Calculated properties

When a film with its surfaces parallel to the (100) planes of barium copper oxide Ba2Cu2O3 (thickness: approx. 13 Å, indexing: ordered cell, substitution: Pb for outermost Ba) is calculated with DFT-HSE06, the electron affinity is 3.14 eV. We ran DFT-PBEsol on an Y atom occupying a Sr lattice site (9-fold site) in n = 3 Ruddlesden–Popper Ti3Sr4O10 (with 25% yttrium) and found that its theoretical gap between filled and empty levels is 0.000 eV. When a (100)-oriented HgCd4SeTe4 surface (Imm2) (9.1 Å thick film) is calculated with DFT-r2SCAN, the surface energy is 0.24 J/m². When a (010)-oriented Al2In3P4As surface (Imm2) (8.1 Å thick film) is calculated with PET-MAD-S 1.6 (machine-learned potential), the surface energy is 0.77 J/m². When Cl substituting for O (site 2 of 4) in Ti3SnO8 (P2) (1 in 32) is calculated with vdW-DF2 (remark: doubtful: it includes the strain energy of another functional's geometry), the substitution energy is 3.41 eV. We ran DFT-PBEsol on a film with its surfaces parallel to the (11-20) planes of lithium bromide (slab thickness of about 8 Å) and found that its electron affinity is 2.17 eV. When the (11-20) surface plane of mercury zinc oxide HgZnO2 (R-3m) (4.8 Å thick film) is calculated with DFT (LDA), the theoretical band gap is 1.15 eV. When a sheet of Re2S3Se (P-1) (2 layers) is calculated with rev-vdW-DF2, the electron effective mass is 0.73 electron masses.